Cu2MnSiS4 (I-42m), (100) surface, 10.6 Å film
functional: HSE06
highest spin magnetic moment among all atomic sites: 4.300 Bohr magnetons

(1 0 0) CHf6N5 surface (C2/m, no. 12), 20.3 Å film
functional: MACE-MPA-0 (machine-learned potential)
surface energy γ: 1.27 J/m2

C4Si3Ti (Cm, no. 8)
functional: HSE06
min. internuclear distance: 1.862 Å

CuInPt2 (I4/mmm, no. 139)
functional: r2SCAN+SOC
enthalpy of formation: -0.40 eV per atom

(0 1 0) Ca2In surface (Pnma, no. 62), 5.3 Å film
functional: rev-vdW-DF2
work function Φ: 2.85 eV

Cu3Sn, (0001) film, about 8 Å thick, with Sb for the outermost Sn
functional: AM05
work function Φ: 4.32 eV

ordered Zr0.5Ti0.5B2 (P6/mmm, no. 191)
functional: GAM
remark: doubtful: it includes the strain energy of another functional's geometry
enthalpy of formation: -0.98 eV per atom

trirutile-type NiO6Ta2, chromium on the nickel site, 1 in 4
functional: PBEsol
unit cell dimension a: 4.726 Å
lattice constant c: 8.990 Å
average bond length at the dopant site (6 nearest neighbors): 2.002 Å
change in average atomic volume: -0.138 %

CaCl3K (Cmcm, no. 63), neutral vacancy on the calcium sublattice, 30-atom cell, from the pure elements
functional: PBEsol
remark: doubtful: the cell, or its vacuum, may be too small for this result
defect formation energy: 9.30 eV

CoFe6Ge (P4/mmm, no. 123), iridium on the cobalt site, 1 in 4
functional: r2SCAN
unit cell dimension a: 4.090 Å
lattice constant c: 5.757 Å
average bond length at the dopant site (8 nearest neighbors): 2.525 Å
change in average atomic volume: 1.458 %

(11-20) CuNi2Ru surface (R3m, no. 160), 3.8 Å film
functional: BLYP
spin polarization ratio near the Fermi energy: -45.35 %
highest spin magnetic moment among all atomic sites: 0.659 Bohr magnetons

(1 0 0) BiCl6CuTl surface (C2, no. 5), 3.5 Å film
functional: LDA
remark: doubtful: it includes the strain energy of another functional's geometry
surface energy γ: 0.31 J/m2

Al10Ge2O19 (Cmc21), N substituting for O (site 15 of 15), 1 in 38
functional: r2SCAN+D3(BJ)
net magnetic moment of the simulation cell (spin only): 1 Bohr magnetons
highest spin magnetic moment among all atomic sites: 0.630 Bohr magnetons

Zn3Ga2Se6 (R3), B substituting for Zn, 1 in 9
functional: r2SCAN
unit cell dimension a: 6.794 Å
lattice constant c: 19.26 Å
average bond length at the dopant site (4 nearest neighbors): 2.128 Å
change in average atomic volume: -2.235 %

CaCr2HfO6 (R3, no. 146), tin on the chromium site (site 1 of 2), 1 in 8
functional: r2SCAN
remark: doubtful
ΔE_sub: 3.65 eV

(11-20) Au2BiIn2Sn surface (R3m, no. 160), 9.3 Å film
functional: PBEsol
work function Φ: 4.28 eV

(0 0 1) AlCsSe2 surface (C2/c, no. 15), 11.1 Å film
functional: rSCAN
CBM depth below vacuum: 2.37 eV

GaIn2Mg6 (P-62m, no. 189), zinc on the indium site, 1 in 6
functional: PBEsol
remark: doubtful
density of states within about 0.4 eV of the Fermi energy: 0.322 states/eV per atom

F6Fr2NaTl (Fm-3m, no. 225), neutral vacancy on the thallium sublattice, 40-atom cell
functional: HSE06
remark: doubtful: the cell's symmetry or starting geometry may have kept it from a lower structure
calculated HOMO-LUMO energy gap ΔE_HL: 0.133 eV
highest spin magnetic moment among all atomic sites: 0.386 Bohr magnetons

ordered Ga0.5Al0.5Te0.25Se0.75 (P3m1, no. 156), neutral vacancy on the aluminum sublattice (site 2 of 4), 48-atom cell, from the pure elements
functional: SCAN
remark: doubtful: it includes the strain energy of another functional's geometry
defect formation energy: 3.11 eV

Ta4FeRh, (101) film, about 8 Å thick, with Co for the outermost Fe
functional: r2SCAN
work function Φ: 4.34 eV

ordered Ge0.125Si0.875 (Pmn2_1, no. 31), neutral vacancy on the silicon sublattice (site 6 of 7), 32-atom cell
functional: r2SCAN
mean outward relaxation of the nearest neighbours around the defect: -0.374 Å
largest displacement of a host atom: 0.904 Å

CaZn (P6_3/mmc, no. 194), lithium on the zinc site (site 2 of 2), 1 in 16
functional: LDA
density of states within about 0.4 eV of the Fermi energy: 0.782 states/eV per atom

CoMoO6Te, neutral vacancy on the molybdenum sublattice in a sheet, 36-atom cell
functional: HISS
remark: not the ground state
calculated max. energy gap near E_F: 3.910 eV
calculated HOMO-LUMO energy gap ΔE_HL: 3.910 eV
net magnetic moment of the simulation cell (spin only): 14 Bohr magnetons
highest spin magnetic moment among all atomic sites: 2.740 Bohr magnetons

ITeV (P2_1/m, no. 11)
functional: r2SCAN+D3(BJ)
directionally averaged hole effective mass (harmonic mean): 1.123 m₀
highest spin magnetic moment among all atomic sites: 2.134 Bohr magnetons

Pd12W (Im-3, no. 204), neutral antisite tungsten on the palladium sublattice, 26-atom cell
functional: r2SCAN
density of states within about 0.4 eV of the Fermi energy: 0.850 states/eV per atom

MgNi2Sb2Ti (I-42d, no. 122), cobalt on the nickel site, 1 in 8
functional: HSE06
remark: doubtful: it includes the strain energy of another functional's geometry
ΔE_sub: 1.06 eV

(0 0 1) PSb2Y3 surface (I4/mmm, no. 139), 8.9 Å film
functional: PBEsol
density of states within about 0.2 eV of the Fermi energy: 0.188 states/eV per atom

As6Ga6InSb (Cm, no. 8), neutral antisite indium on the gallium sublattice (site 1 of 6), 42-atom cell
functional: HSE06
remark: doubtful: the k-mesh, or the interpolation on it, may be too coarse
calculated HOMO-LUMO energy gap ΔE_HL: 0.056 eV

SrLa4Se5 (I4/mmm), (110) surface, 12.1 Å film
functional: r2SCAN
density of states within about 0.2 eV of the Fermi energy: 0.550 states/eV per atom

InO4Ta (C2/m, no. 12), tungsten on the tantalum site, 1 in 6
functional: HSE06
remark: doubtful: two programs disagree under PBEsol
highest spin magnetic moment among all atomic sites: 0.431 Bohr magnetons

La5PAs4 (Immm), (100) surface, 8.6 Å film
functional: PBEsol
CBM depth below vacuum: 3.28 eV